Calculated properties

Formula  Functional  Remark  Energy at the translocation transition state relative to the isolated gas species and membrane [eV]
one HF molecule on free-standing graphene with a four-atom hole (one C and its three neighbours)  HSE06-D3(BJ) on r2SCAN+rVV10 geometries  r2SCAN+rVV10 missed its lab check on the few such cases measured; partly strain, at r2SCAN+rVV10's lattice constant  2.04